Simulation summary

At the DFT-PBEsol level, the (100) surface of W3GeSi5 (Fmm2) (6.8 Å film) shows a surface formation energy of 2.4 J/m2.
At the DFT-PBE level, the Cd4HgS5 (11-20) surface (No. 160) (film 4.2 angstroms in thickness) shows a surface formation energy of 0.2 J/m2.
According to PET-OMat-S (machine-learned potential), a (100) slab of lithium thiophosphate (Li3PS4) (No. 121) (film 8.4 angstroms in thickness) has a surface formation energy of 0.5 J/m2.
At the SevenNet-l3i5 (machine-learned potential) level, the MnP-type nickel monosilicide (001) surface (film 11.2 angstroms in thickness) shows a surface formation energy of 1.7 J/m2.